Computed values

LAK on r2SCAN geometries gives an In atom (bonded to 5 O; 2.62 Å from the defect) (the lower in coupling of 2 such) at interstitial H (charge +1; as a hydroxyl; nearest metals In at 2.6 Å, In at 2.6 Å, In at 2.6 Å, Zn at 2.7 Å and Zn at 3.0 Å) in amorphous InGaZnO4 quenched at 3 K/ps (remark: such values missed their lab check, which had only other elements; a learned potential made the glass) a QCC C_Q for In-115 of -215 MHz.
HSE gives a molecule of O2 occupying an interstice in an amorphous oxide of In and Ga in the atomic ratio 1:2 (averaged over void-adjacent sites) (remark: a learned potential made the glass; not checked against measurements; it may sooner change its charge at most sites; a lower hop is often missed; one hop doesn't show how mobile it is; the sites that gave a value needn't be typical) a minimum E_a for one intersite jump of O2 (q = 0) of 1.59 eV.
DD-r2SCAN gives Ca_{Y} in cubic Y2O3 (Y sublattice position coordinated by 6 O atoms, mean separation 2.28 Å, total spin magnetization 1 μB (charge state 0), 0 μB (charge state -1)) (remark: the same atoms are lower as another defect; the host also self-traps holes; from an extrapolated curve; such barriers missed their lab check, and real ones can be far lower) a classical barrier for hole capture at charge state -1 (configuration-coordinate diagram) of 0.01 eV and a hole capture barrier from Marcus theory (initial charge state -1) of 0.00 eV.
r2SCAN ΔSCF on r2SCAN+rVV10 geometries predicts that a surface Sn atom (bonded to 5 O, and to O of the adsorbate; 1.5 Å below the adsorbate-free surface's top heavy atom; one of 2 alike) beside reacted hexafluoroacetylacetone (enol) (split into C5HF6O2 (on Sn) and H (on O)) on clean rutile SnO2(110) (areal coverage of 0.78 per square nanometer) (remark: its lab check passed, but had no case like this; its calibration, in a metal, may not carry over; other products may be lower) has an E_B(Sn 3d5/2) (adsorbate-free surface E_vac = 0, calibrated to one experimental line) of 493.28 eV.
HSE06 ΔSCF on r2SCAN+rVV10 geometries predicts that an Al atom (bonded to 2 C and Cl, and to O of the surface) of intact adsorbed AlMe2Cl on amorphous HfO2 with 6.7 F per nm² (coverage 0.84 per nm²) (remark: not checked against measurements; one small patch, and a learned potential made the glass; the surface is metastable, as it has a lower form) has a chemical shift of the aluminum 2p3/2 binding energy relative to aluminum bound to 2 C and Cl in vapour-phase dimethylaluminium chloride of -1.62 eV.
rev-vdW-DF2 predicts that SiH3CH3/(CH3)3CN-covered tetragonal MoSi2(112) (Si-terminated, 2.4 (CH3)3CN/nm²) (simulation cell of 1.65 nm² in the surface plane) has a q_Bader(ads) of 0.00 e, a work-function difference between the surface with and without the adsorbate of -0.03 eV and a highest harmonic vibrational frequency of the adsorbate of 3032 1/cm.
r²SCAN gives an O atom (bonded to 1 In and 2 Ga; to 2 In and 2 Ga without the defect; 2.84 Å from the defect) at interstitial H (charge -1; as a hydroxyl; nearest metals Ga at 2.4 Å, Ga at 2.5 Å, In at 2.5 Å, Ga at 3.3 Å and Ga at 3.5 Å) in amorphous oxide with a metal composition of In:Ga:Zn = 1:4:1 (remark: such values missed their lab check; a learned potential made the glass; the structure isn't a minimum in HSE06; metals trap two of the electrons, and in HSE06 such forms are almost never as stable as charge +1; includes a lasting rearrangement of the glass) a ¹⁷O C_Q of 6.16 MHz and a quadrupolar asymmetry parameter η_Q of 0.14.
r²SCAN gives Zn2SnO4 (P4122) with Ti on 12.5% of the Zn sites (3.1×10²¹ cm⁻³) (periodic array of neutral dopants, site beside 6 O, at the undoped r2SCAN lattice, no spin-orbit coupling) (remark: the same calculation in HSE06 missed its lab check) a computed band gap change of the undoped host at the same electron concentration in a jellium background of -0.042 eV, an upward shift of the absorption onset energy (pristine host, same electron density, uniform neutralising background) of 1.892 eV, a m*_e,opt of the undoped host at matched carrier density with jellium compensation of 0.585 m₀ and an unscreened plasma energy ħω_p of the undoped host at the same electron density in jellium of 2.70 eV.
rev-vdW-DF2 gives the band of the antisymmetric C-H stretch of CH2 bonded to two C (one mode per cell) at the reacting site after the step N-H* + Ru(EtCp)(dmpd) → N-Ru(EtCp)* + Hdmpd (dmpd = 2,4-dimethylpentadienyl) on β-Si3N4(0001) with 6.0 NH2 and 6.0 NH per nm² (1.5 nm² cell) (remark: such values missed their lab check in r2SCAN+rVV10; the product may have lower forms) a harmonic frequency of 2941 1/cm.
r2SCAN+rVV10 gives ClF3 adsorbed on fluorinated anatase TiO2(101), with 5.2 terminal F and 5.2 bridging F per nm² (coverage 0.86 per nm², intact) a total Bader charge summed over the adsorbate atoms, net of nuclear charge of 0.00 e and a vacuum level shift upon adsorption of 0.03 eV.
DD-RSH-CAM gives Ba on Mo's site in 2H-MoSe2 (P63/mmc) a 0–0 transition energy for hole capture starting from charge state -2 of 0.90 eV, a reorganization energy for hole capture by the q = -2 defect of 0.02 eV, a photoluminescence peak energy for radiative recombination of a valence-band hole with the defect in charge state -2 of 0.87 eV and a photoluminescence linewidth at room temperature for recombination of a valence-band hole with the defect in charge state -2 of 0.08 eV.
ωB97M-V//ωB97X-D3(BJ) gives the gas-phase formation of W(NH2NH)(CH3)5 and CH4 from W(CH3)6 and N2H4 by protonolysis (remark: this method missed its lab check on activation energies) an activation enthalpy ΔH‡ at 298 K for the singlet pathway from isolated reactants of 52.8 kJ mol⁻¹.